With r²SCAN, we obtain for FeCo<sub>4</sub>SiB<sub>2</sub>(101) surface (I4/mcm) a surface energy σ of 2.4 J/m2. With r²SCAN, we obtain for TaNb<sub>4</sub>Ni<sub>4</sub>P<sub>4</sub>(521) surface (I4/m) (no spin) a surface energy σ of 2.3 J/m2. Calculations on the (100) surface of BaCaNi3Ge2 (Pmma) (no spin) with r²SCAN yield a surface energy σ of 1.1 J/m2. Calculations on TaVS<sub>6</sub>(010) surface (P-1) with r²SCAN (remark: perhaps lowered by a distortion) yield a surface energy σ of 0.1 J/m2. Calculations on Rb<sub>2</sub>Au<sub>3</sub>In(101) surface (Pmma) with r²SCAN yield a surface energy σ of 0.4 J/m2. With r²SCAN, we obtain for SrBr<sub>2</sub>(310) surface (P4<sub>2</sub>/mnm) a surface energy σ of 0.3 J/m2. With r²SCAN, we obtain for Fe<sub>2</sub>GaAl(110) surface (Pmmm) a surface energy σ of 1.7 J/m2. With r2SCAN+rVV10, we obtain for Y<sub>2</sub>Rh<sub>3</sub>AuHg<sub>2</sub>(010) surface (Pm) a surface energy σ of 1.4 J/m2. Calculations on BaCdOS(110) surface (I-4m2) with r²SCAN (remark: may be polar) yield a surface energy σ of 1.0 J/m2. Calculations on Mg<sub>2</sub>Al<sub>2</sub>C<sub>2</sub>S(01-18) surface (R-3m) with r2SCAN+rVV10 yield a surface energy σ of 1.4 J/m2. Calculations on KLiLa<sub>5</sub>MoTc<sub>4</sub>O<sub>18</sub>(100) surface (P1) with r²SCAN (remark: may be polar) yield a surface energy σ of 1.4 J/m2. Calculations on the (112) surface of Nb5V2N8 (Cmcm) with r²SCAN yield a surface energy σ of 2.1 J/m2. With r²SCAN, we obtain for Mn<sub>5</sub>SiO<sub>12</sub>(110) surface (Cmmm) a surface energy σ of 1.5 J/m2. With r²SCAN, we obtain for Y<sub>2</sub>Co<sub>3</sub>Ru(11-23) surface (R-3m) a surface energy σ of 1.7 J/m2. With r²SCAN, we obtain for the (20-21) surface of VNiSi (P-62m) a surface energy σ of 2.5 J/m2. With r²SCAN, we obtain for WRe(110) surface (Fd-3m) a surface energy σ of 3.2 J/m2. With PBEsol, we obtain for Bi<sub>3</sub>RhZrIr<sub>3</sub>O<sub>14</sub>(10-11) surface (R-3m) a surface energy σ of 1.1 J/m2. With r²SCAN, we obtain for the (10-11) surface of FeRu (P63/mmc) a surface energy σ of 2.4 J/m2. Calculations on orthorhombic TiNiSi(013) surface (no spin) with r²SCAN yield a surface energy σ of 2.5 J/m2. Calculations on PdBe(221) surface (P2<sub>1</sub>3) with r²SCAN yield a surface energy σ of 1.8 J/m2. With r2SCAN+rVV10, we obtain for CsCu<sub>2</sub>F<sub>6</sub>(103) surface (I4<sub>1</sub>/amd) a surface energy σ of 0.6 J/m2. With r²SCAN, we obtain for ScCuSi(10-10) surface (P-62m) a surface energy σ of 1.9 J/m2. With r2SCAN+rVV10, we obtain for the (110) surface of Cs2HgSnTe4 (I-42m) a surface energy σ of 0.3 J/m2. Calculations on the (211) surface of KNaMoO2F4 (P4/nmm) with r2SCAN+rVV10 yield a surface energy σ of 0.1 J/m2.